At the G0W0 from r2SCAN (with r2SCAN's spin-orbit coupling added) level, YTlO3 (P63cm, #185) shows a computed least direct gap by G0W0 with spin-orbit coupling of 2.65 eV and a computed excess of the least direct gap over the band gap by G0W0 with spin-orbit coupling of 0.18 eV.

According to G0W0 from r2SCAN (with r2SCAN's spin-orbit coupling added), NbOCl2 (niobium oxydichloride) (C2, #5) has a computed least direct gap by G0W0 with spin-orbit coupling of 2.37 eV and a computed excess of the least direct gap over the band gap by G0W0 with spin-orbit coupling of 0.07 eV.

According to G0W0 from r2SCAN (with r2SCAN's spin-orbit coupling added), Hf2ON2 (P1) has a computed least direct gap by G0W0 with spin-orbit coupling of 3.45 eV and a computed excess of the least direct gap over the band gap by G0W0 with spin-orbit coupling of 0.21 eV.

According to G0W0 from r2SCAN (with r2SCAN's spin-orbit coupling added), Zr3ThO8 (P-42m, #111) has a computed least direct gap by G0W0 with spin-orbit coupling of 5.52 eV and a computed excess of the least direct gap over the band gap by G0W0 with spin-orbit coupling of 0.08 eV.

At the G0W0 from r2SCAN (with r2SCAN's spin-orbit coupling added) level, Ga2BeO4 (Pnma, #62) shows a computed least direct gap by G0W0 with spin-orbit coupling of 6.27 eV and a computed excess of the least direct gap over the band gap by G0W0 with spin-orbit coupling of 0.00 eV.

According to G0W0 from r2SCAN (with r2SCAN's spin-orbit coupling added), Mo2VLa2TlO12 (P4/nbm, #125) has a computed least direct gap by G0W0 with spin-orbit coupling of 4.56 eV and a computed excess of the least direct gap over the band gap by G0W0 with spin-orbit coupling of 0.27 eV.

At the G0W0 from r2SCAN (with r2SCAN's spin-orbit coupling added) level, LaI3 (R-3c) shows a computed least direct gap by G0W0 with spin-orbit coupling of 4.55 eV and a computed excess of the least direct gap over the band gap by G0W0 with spin-orbit coupling of 0.17 eV.

According to G0W0 from r2SCAN (with r2SCAN's spin-orbit coupling added), ZnIn2SnP4 (P-42m) has a computed least direct gap by G0W0 with spin-orbit coupling of 1.39 eV and a computed excess of the least direct gap over the band gap by G0W0 with spin-orbit coupling of 0.04 eV.